Simulation summary

Mo2NiRh9 (P-1)
functional: r2SCAN
mean atomic volume: 14 Å3/atom

intermetallic RuInSn (P4/nmm)
functional: r2SCAN
average QTAIM atomic volume of Ru: 18.8 Å3
average QTAIM atomic volume of In: 20.2 Å3
average QTAIM atomic volume of Sn: 22.3 Å3

lithium thallium sulfide (LiTlS) (P4/nmm)
functional: r²SCAN with spin–orbit coupling
valence-band spin splitting Δv: 0.00 meV
spin-splitting coefficient αVB: 0.00 eV Å
conduction-band spin splitting Δc: 0.00 meV
conduction band spin splitting parameter αc: 0.00 eV Å

intermetallic ScZrCuGa (F-43m)
functional: r2SCAN
absorptive part of the interband relative permittivity at 0.5 eV: 50
absorptive part of the interband relative permittivity at 0.75 eV: 52
absorptive part of the interband relative permittivity at 1 eV: 33
absorptive part of the interband relative permittivity at 1.25 eV: 28
absorptive part of the interband relative permittivity at 1.5 eV: 23
absorptive part of the interband relative permittivity at 2 eV: 16

intermetallic PdAgZn4 (F-43m)
functional: r2SCAN
Pd 4d PDOS per atom integrated over occupied states: 9.6
occupied Pd 4d band center relative to the Fermi level: -2.79 eV
Ag 4d PDOS per atom integrated over occupied states: 9.9
occupied Ag 4d band center relative to the Fermi level: -5.00 eV
Zn 3d PDOS per atom integrated over occupied states: 10
occupied Zn 3d band center relative to the Fermi level: -7.90 eV

Cs3PaF8 (I4/mmm)
functional: HSE06
calculated Eg: 6.8 eV

Hf3Mo3As2P (P-62m)
functional: r2SCAN
average QTAIM atomic volume of Hf: 13.4 Å3
average QTAIM atomic volume of Mo: 17.2 Å3
average QTAIM atomic volume of As: 20.0 Å3
average QTAIM atomic volume of P: 15.4 Å3

Sb2XeF12 (P21)
functional: r²SCAN+rVV10 shifted to the HSE06 gap
direct absorption edge (α = 1 μm⁻¹): 4.75 eV
calculated blueshift of the absorption onset from the bandgap: 0.08 eV
direct absorption edge (α = 10 μm⁻¹): 6.06 eV
coefficient of direct absorption for 589 nm light: 0.00 per μm
ideal PCE at 0.5 μm absorber thickness (direct transitions only): 0.0 %